DFT results

Q: What does PBE give for wurtzite aluminium phosphide?
A: The density is 2.306 g/cm³, the mean distance to the nearest neighbour is 2.382 Å, the lattice constant a is 3.887 Å, the lattice constant c is 6.380 Å and the mean distance from the Al site to its 4 nearest neighbours is 2.384 Å.
When AlP (cubic, F-43m) is measured, the density is 2.4 g/cm³ (300 K).

Task: estimate the SevenNet-0+D3(BJ) (machine-learned potential) result for rhombohedral AsI3 (arsenic(III) iodide) in R-3, No. 148.
Answer: lowest optical phonon at the zone centre (negative if imaginary) 33.92 cm⁻¹

Q: What does PBEsol give for cubic Si7C in P-43m, No. 215?
A: The volume is 17 Å³/atom.

Task: estimate the PBE result for monoclinic ordered Mg2Hf0.5Ti0.5O4 in C2/m, No. 12.
Answer: calculated smallest direct gap 3.023 eV